HSE06 ΔSCF on r2SCAN geometries gives the nearest metal to an H on metal at an O vacancy holding one H (charge +1) in am-Ga<sub>2</sub>O<sub>3</sub> (remark: not checked against measurements; a learned potential made the glass; without the cell's charged background, about 0.2 eV higher per unit of positive charge; some sites include a lasting rearrangement of the glass) an average Ga 2p chemical shift at 12 gallium sites from the mean gallium binding energy in the defect-free film of 0.17 eV, a lowest shift in Ga 2p core-electron binding energy (ΔCEBE) among 12 gallium sites, measured from the gallium mean in the defect-free film of -0.38 eV, a highest Ga 2p core-level shift among 12 Ga sites, relative to the mean Ga 2p binding energy of the defect-free film of 0.63 eV, an average Ga 2p BE shift for the 5 sites with 3 O and 1 H nearest neighbors (vs. the Ga mean in the defect-free film) of 0.09 eV and an average Ga 2p BE shift for the 7 sites with 4 O and 1 H nearest neighbors (vs. the Ga mean in the defect-free film) of 0.23 eV.
PBE0-D3(BJ)//ωB97X-D3(BJ) gives the gas-phase dissociative ionization e⁻ + SiMe2(SiH3) → SiMe2 + SiH3⁺ + 2 e⁻ (remark: not checked against measurements) a minimum energy thermochemically required for the reaction at 0 K of 10.68 eV.
r2SCAN+rVV10 predicts that a short-circuited Pt(111)/wurtzite Al<sub>0.67</sub>Sc<sub>0.33</sub>N(0001)/Pt(111) capacitor (12-cation-plane alloy film, zigzag-chain minority-cation order, Pt (fcc) strained to match, abrupt contacts, single-domain state, planes indexed from the contact P points away from) (remark: not checked against measurements) has a local density of states at the Fermi energy in cation plane 1 of 0.022 per eV per cation, a local density of states at the Fermi energy in cation plane 2 of 0.0027 per eV per cation, a local density of states at the Fermi energy in cation plane 3 of 0.00033 per eV per cation, a local density of states at the Fermi energy in cation plane 4 of 5.1e-05 per eV per cation, a local density of states at the Fermi energy in cation plane 5 of 7.6e-06 per eV per cation and a local density of states at the Fermi energy in cation plane 6 of 2.7e-06 per eV per cation.
vdW-DF2 predicts that GaEt3 adsorbed on bare W(110) (intact molecule, surface coverage 0.88 nm^-2) (remark: the same calculation in r2SCAN+rVV10 missed its lab check; at best metastable, as a reacted form is lower in r2SCAN+rVV10) has an adsorption energy E<sub>ads</sub> (negative = exothermic) of -0.96 eV.
LAK predicts that an N vacancy in a stack of monoclinic ZrO2(010) between TiN(001) electrodes with 5.5 more O per nm² (4.3 Å inside the electrode from interface 1, at a site bonded to 6 Ti, 9.2×10¹³ per cm²) (remark: one site in one model; only its sign was checked against measurements) has a ΔΦ<sub>B</sub>,n (> 0 when the effective work function increases) of 0.01 eV.
RPBE//r2SCAN+rVV10 predicts that the removal of one surface atom as AsF3(g) on initially clean GaAs(110) with 4.4 adsorbed HF molecules per nm² (1.35 nm² surface cell) (remark: not checked against measurements; an upper bound) has a lowest-energy removal cost among the sites examined, any ligands taken off the surface of 3.21 eV.
r2SCAN+rVV10 gives an N atom (bonded to 2 C and Hf) of intact adsorbed Hf(NEtMe)4 on hydroxylated monoclinic HfO2(-111), with 2.3 terminal OH and 2.3 bridging OH per nm² (coverage 0.76 per nm²) a bonded N–C distance of 1.46 Å, a bonded N–Hf distance of 2.11 Å and a Δz above the uppermost heavy atom of the adsorbate-free surface of 3.2 Å.
HSE06 predicts that a +2 charged peroxide defect (self-trapped holes) in amorphous InGaZnO<sub>4</sub> with a low density of 5.53 g cm⁻³ (on atoms within a few Å of an O site at the top of the valence band, originally bonded to Ga at 2.00 Å, Zn at 2.06 Å, In at 2.08 Å, In at 2.16 Å, Fermi level at the conduction band minimum, against the perfect film) (remark: a learned potential made the glass; not checked against measurements, and a related check on crystals missed; one site in one model; includes a lasting rearrangement of the glass) has a defect formation energy, q = +2 of 3.76 eV.
r2SCAN ΔSCF on r2SCAN+rVV10 geometries gives an Al atom (bonded to H and 2 C) of gaseous hydridodimethylaluminium (AlHMe2) (molecule in vacuo) (remark: its lab check passed, but lacked some of these elements) an aluminum 2p3/2 core-electron binding energy shift (ΔCEBE) from Al bonded to 3 Cl in gaseous AlCl<sub>3</sub> of -2.84 eV, an initial-state component of the Al 2p3/2 binding energy shift with respect to Al coordinated by 3 Cl atoms in gaseous AlCl<sub>3</sub> of -3.06 eV and a core-hole screening part of the Al 2p3/2 CLS relative to Al coordinated to 3 Cl in an isolated AlCl<sub>3</sub> molecule of 0.22 eV.
r2SCAN+rVV10//rev-vdW-DF2 gives SiH<sub>3</sub>CH<sub>2</sub>CHCH<sub>2</sub> adsorbed on δ-Ni<sub>2</sub>Si(100) (b < a < c setting) with Ni termination (remark: the same calculation in rev-vdW-DF2 missed its lab check) an E<sub>ads</sub> (negative if bound) of -3.18 eV and an E<sub>form</sub> (ref. CH<sub>4</sub>(g), SiH<sub>4</sub>(g), H<sub>2</sub>(g)) of 0.22 eV.
HSE06 ΔSCF predicts that an Al atom (bonded to 5 O at 1.80 to 1.92 Å; 0.8 Å into the amorphous Al2O3 from the interface) in a stack of orthorhombic HfO2(100) on amorphous Al2O3 (remark: atoms' shifts narrowly missed their lab check; one small model of the interface; the frozen core made Al's shifts 12% off in test molecules) has a ΔE<sub>B</sub>(Al 2p) referenced to the average line position inside the a-Al<sub>2</sub>O<sub>3</sub> layer of -0.08 eV.
rev-vdW-DF2 gives Si-terminated NiSi<sub>2</sub>(111) with one Si atom in the surface plane replaced by O (optimized geometry has O off its nominal site) a vertical position of O above the clean surface's outermost atoms of -0.37 Å, a Δr(O) relative to the lattice site of 1.04 Å, a minimum O–Si interatomic distance of 1.66 Å, a minimum O–Ni interatomic distance of 2.04 Å, a net Bader charge of O of -1.32 e and a greatest distance moved by a host atom of 0.12 Å.
optB86b-vdW gives parallel-stacked bilayer H-MoTe<sub>2</sub> (AbA BcB) (site order: bottom to top, uppercase = anion) (remark: not checked against measurements) a Δφ (electrostatic potential in vacuum, above minus below) of -56.6 mV, an interlayer shear mode (SM) frequency for rigid layers of 16.1 cm-1, a rigid-layer breathing mode frequency of 24.4 cm-1, an energy separation of the two uppermost valence bands at the K point of 66 meV and an atom-averaged electrostatic potential of the upper layer minus that of the lower layer of -53.2 mV.
rev-vdW-DF2 gives SiF<sub>2</sub>I<sub>2</sub> on Si-terminated Mo<sub>3</sub>Si(110) (remark: this method missed its lab check; some starts fell apart, so it may be short-lived) an E<sub>ads</sub> (negative if bound) of -1.70 eV and a formation energy referenced to gas-phase HF, SiH<sub>4</sub>, HI and H<sub>2</sub> of -5.46 eV.
CCSD(T)//ωB97X-D3(BJ) gives the gas-phase dissociative electron attachment e⁻ + TaCl2(OEt) → TaCl2⁻ + OEt (remark: not checked against measurements; a ground state's spin is unsure; a structure keeps a stray imaginary mode) a minimum energy thermochemically required for the reaction at 0 K of 3.59 eV.
rev-vdW-DF2//r2SCAN+rVV10 predicts that originally adsorbate-free NiSi(010) (space group setting Pnma, shortest cell edge b) after an uptake of 21.3 H atoms/nm² (1.13 nm² surface cell) (remark: a rebuilt layer, which a real surface needn't reach; the starting surface has a lower form) has a φ of 4.76 eV and a work function change relative to the unmodified surface of -0.11 eV.
HSE06 predicts that Ni on the In site in zincblende InP (remark: may be too deep; less sure for a partly filled d or f shell; this method missed its lab check) has a (-1/0) acceptor level above the valence band of 0.34 eV and a (-1/0) acceptor level below the conduction band of 1.07 eV. In the lab, InP (F-43m) shows a defect level above the valence band of 0.48 eV (for Ni, first acceptor, isolated substitutional, DLTS).
r2SCAN+rVV10 gives one HCl molecule in BPSG (Si<sub>28</sub>B<sub>6</sub>P<sub>4</sub>O<sub>75</sub> model, Si:B:P = 14:3:2) (static structure, most stable location in one simulation box, center-to-nearest-atom distance in undisturbed glass: 2.67 Å, shortest contact: H···O 1.48 Å) (remark: the glass is a bond-switching model; for the intact gas, which may also react with the glass) a q<sub>Bader</sub>(molecule) of -0.05 e, a molecular bond length of 1.376 Å, a displacement of the most displaced atom of the amorphous host of 0.14 Å and a strain energy of the glass network of 0.13 eV.
rev-vdW-DF2 gives the band of the skeletal bend at Si bonded to C, two O and Si (mixed with the skeletal bend at Si bonded to four Si; the higher in wavenumber of 2 such; one mode per cell) at the reacting site after the step Si-H* + Si(nPr)(OMe)3 → Si-Si(nPr)(OMe)2* + MeOH on Si(100)-(2×1):H with one H bonded to each Si of every dimer (cell area 1.2 nm²) (remark: the product may have lower forms) a harmonic vibrational frequency of 404 cm-1.
r2SCAN+rVV10 on rescaled r2SCAN geometries gives vacancy-trapped fluorine in Ag (#225) (F coordination: 12 Ag, incl. E<sub>f</sub>(vacancy), F source: F<sub>2</sub> gas) (remark: not checked against measurements) an E<sub>sol</sub> (no ZPE) of -1.74 eV.
LC-ωPBE-D3(BJ)/SMD//B3LYP-D4 predicts that Si nitride Si-N bond cleavage by OH⁻ (Si(NH<sub>2</sub>)<sub>2</sub>(OH)-NH<sub>2</sub> cluster, aqueous phase) (3 extra explicit H2O, [etchant] = 1 M, associative pathway) (remark: this method missed its lab check) has a Gibbs energy ΔG of the post-reactive complex relative to the reactants at infinite separation (25 °C) of -36.8 kJ/mol.
B3LYP-D4/C-PCM predicts that the second TS in the Ge-O bond-breaking reaction of the GeO<sub>2</sub> model cluster Ge(OH)F<sub>2</sub>-OGe(OH)<sub>3</sub> with HF<sub>2</sub>⁻(aq) (3 further explicit waters, etchant at 1 mol/L, associative path; at this point: Ge-F forms and H transfer) has a d(Ge–O) for the bond to the leaving group of 1.804 Å, a magnitude of the imaginary vibrational frequency of 109 cm-1, a Ge-F distance (forming bond) of 2.622 Å and an entering group–reaction centre–leaving group angle of 76 degrees.
HSE06 gives ullmannite-type PdSbSe (r2SCAN-relaxed structure) a ρ₀λ product (constant mean free path approximation) of 27.8 ×10⁻¹⁶ Ω m².
PBEsol predicts that titanium-doped tetragonal-phase ZrO<sub>2</sub> (P42/nmc), doping level 6.25% of cation sites (on a (001) polar-phase template at 0% epitaxial strain, in its own energetically favored orientation, one Zr<sub>30</sub>Ti<sub>2</sub>O<sub>64</sub> quasirandom configuration) (remark: not checked against measurements) has a one third of the trace of the optical dielectric tensor of 5.61.
scalar-relativistic r2SCAN gives an isolated pair of neutral Ti and In atoms (lowest electronic state found, positive if the In end is positive) a dipole moment at R = 0.6 Å of -3.78 D, a dipole moment at R = 0.7 Å of -2.82 D, a dipole moment at R = 0.8 Å of -2.43 D, a dipole moment at R = 0.9 Å of -2.71 D, a dipole moment at R = 1 Å of -3.36 D and a dipole moment at R = 1.1 Å of -0.75 D.
r²SCAN gives Mo on the Al site in wurtzite AlN (#186) (lowest-energy configuration for each charge state) (remark: not checked against measurements) a lowest principal value of the force dipole tensor at defect charge q = -1, Fermi level at the top of the valence band (positive when it dilates the crystal) of 3.8 eV, a middle of the three eigenvalues of the elastic dipole P, charge state q = -1, Fermi level pinned at the VBM, P > 0 for expansion of 15.7 eV and a maximum eigenvalue of the elastic dipole tensor P<sub>ij</sub> for q = -1 and E<sub>F</sub> = E<sub>VBM</sub> (positive = expansive) of 18.6 eV.
r²SCAN gives cerium-doped ZrO<sub>2</sub> in the polar Pca2_1 phase, Ce on 6.25% of cation sites ((001) film with ε<sub>xx</sub> = ε<sub>yy</sub> = 0% in the film plane, one quasirandom Zr<sub>30</sub>Ce<sub>2</sub>O<sub>64</sub> supercell, monodomain, index 1 for the long axis, index 3 for the polarization direction relative to fluorite) (remark: not checked against measurements) an e<sub>33</sub> of -1.56 C/m², an e<sub>31</sub> of -1.90 C/m², an e<sub>32</sub> of -1.91 C/m², an e<sub>15</sub> of -0.27 C/m² and an e<sub>24</sub> of 0.73 C/m².
PBEsol on r2SCAN+rVV10 geometries gives Si_Hf at the 180° domain wall on (010) in polar orthorhombic Hf<sub>0.5</sub>Zr<sub>0.5</sub>O<sub>2</sub> (space group Pca2_1) (tetragonal distortion in antiphase across a Pbca-like boundary, polar layers not offset, cation planes alternating along the c axis, net charge 0, defect at nonpolar parent coordinates (0, 0, 0), 53 Å² of boundary per defect) (remark: not checked against measurements) a domain-wall binding energy of the defect (positive = bound) of 0.012 eV and an absolute value of the defect energy difference between the two domains of 0.001 eV.
r²SCAN gives P-substituted SnO<sub>2</sub> (P42/mnm, Sn-site dopant fraction x = 6.25%, N_P = 1.7×10²¹ cm⁻³) (neutral dopants on a regular lattice, r2SCAN cell of the dopant-free crystal, SOC off) (remark: not checked against measurements) a shift caused by doping in the lowest of the levels split from the top of the valence band of -0.365 eV, a SW of the lowest VBM sublevel of 8 %, an energy shift upon doping of the second-lowest component of the split valence band maximum of 0.142 eV and a spectral weight of the second-lowest VBM-derived level of 86 %.
transition-state theory on PBE0-D3(BJ) gives the gas-phase reaction AsH2(OMe) → AsH + MeOH (remark: not checked against measurements; the products need a change of spin) a base-10 logarithm of the high-pressure limiting rate constant (in s⁻¹) at 200 °C of -9.4, a base-10 logarithm of the high-pressure limiting rate constant (in s⁻¹) at 300 °C of -5.4 and a base-10 logarithm of the high-pressure limiting rate constant (in s⁻¹) at 400 °C of -2.5.
ωB97X-D3(BJ) gives the transition state of the gas-phase reaction MoOF4 + SiH(OSiH3)3 → Mo(Si(OSiH3)3)(OH)F4 (singlet path; second reactant: a molecular model of a hydride; surface modeled: silica) a magnitude of the imaginary vibrational frequency of 1450 cm-1, a Mo···H separation in the additional bonding contact between the reactants of 1.85 Å, a MBO of the extra Mo–H bond between the two reactants of 0.26 and a sum of Hirshfeld charges on the atoms of the first reactant of -0.14 e.
ωB97M-V//ωB97X-D3(BJ) predicts that the gas-phase dissociative electron attachment e⁻ + Si(NEt2)(OMe)2 → Si(NEt2)(OMe) + OCH3⁻ (remark: not checked against measurements) has a minimum energy thermochemically required for the reaction at 0 K of 1.12 eV.